First-principles data

Sr2Au4CuSi3 (P-4m2), neutral Cu-on-Au antisite (site 1 of 3), 30-atom cell, from the pure elements by r2SCAN meta-GGA => E_form 0.42 eV
MgZr3Ni8 (Cm), neutral Zr vacancy (next to 3 Mg, 12 Ni and 1 Zr), 36-atom cell, from the pure elements by HSE06 hybrid DFT (remark: doubtful: it includes the strain energy of another functional's geometry) => E_form 1.50 eV
HfSn3S3Se5 (P3m1), neutral Se-on-Sn antisite (site 3 of 3), 36-atom cell, from the pure elements by optB88-vdW (remark: doubtful: it includes the strain energy of another functional's geometry) => E_form 1.55 eV
Sn4Ge3Si5 (Pm), neutral Si interstitial, 24-atom cell, from the pure elements by rev-vdW-DF2 (remark: doubtful: it includes the strain energy of another functional's geometry) => E_form 2.50 eV
LaZnPS (No. 166), neutral phosphorus vacancy, supercell size: 32 atoms, reference: pure elements by r²SCAN+D3(BJ) => E_form 3.03 eV
strontium platinum nickel antimonide (Sr2PtNi3Sb4) (No. 115), neutral antimony-on-nickel antisite defect (5-fold site), supercell size: 30 atoms, reference: pure elements by WC (remark: doubtful: it includes the strain energy of another functional's geometry) => E_form 1.25 eV
Zr4CuC2N (No. 166), neutral copper-on-nitrogen antisite defect, supercell size: 32 atoms, reference: pure elements by MACE-MPA-0 (machine-learned potential) => E_form 5.58 eV
Y2Cu7Al (P-4m2), neutral Cu-on-Al antisite, 40-atom cell, from the pure elements by SOGGA11 (remark: doubtful: it includes the strain energy of another functional's geometry) => E_form 0.62 eV
Ge4Si3C3 (No. 8), neutral silicon vacancy (next to 4 Ge), supercell size: 30 atoms, reference: pure elements by r2SCAN meta-GGA (remark: doubtful: the cell's symmetry or starting geometry may have kept it from a lower structure) => E_form -0.80 eV
yttrium scandium gallium nitride (Y2Sc5GaN8) (No. 21), neutral nitrogen vacancy (next to 1 Ga, 4 Sc and 1 Y), supercell size: 32 atoms, reference: pure elements by DFT-LDA (remark: doubtful: it includes the strain energy of another functional's geometry) => E_form 3.39 eV
titanium tungsten silicide (TiWSi) (No. 62), neutral titanium vacancy, supercell size: 24 atoms, reference: pure elements by r²SCAN+SOC => E_form 3.76 eV
Cd3B2O6 (No. 2), neutral oxygen vacancy (site 3 of 6), supercell size: 44 atoms, reference: pure elements by DFT (PBEsol) => E_form 4.76 eV